Calculated properties

| Crystal | Case | Theory | Remark | Strongest force attracting the SiHCl2 species back towards the surface [eV/Å] | SiHCl2 displacement along the outward normal at peak force [angstrom] | off-normal angle of the SiHCl2 trajectory as it gets clear of the surface [degrees] | in-plane translational energy of SiHCl2 on leaving the surface [eV] | Rotational and vibrational kinetic energy of SiHCl2 on leaving the surface [eV] | Kinetic energy in the slab upon escape of the SiHCl2 species [eV] |
|---|---|---|---|---|---|---|---|---|---|
| Si(110) surface capped with one H per outermost atom and then modified by adding HCl at an areal density of 4.8 nm⁻² | recoil ejection of SiHCl2 from the surface, 4.862 eV of recoil energy imparted along the outward normal to the entire SiHCl2 moiety, attached via 1 Si–Si bond with its Si lying 1.91 Å beneath the topmost atom, 1.25 nm² simulation cell, 0 K, single run | r2SCAN molecular dynamics | may be off, as the trajectory didn't conserve energy well | 1.97 | 1.30 | 88 | 0.26 | 0.09 | 0.55 |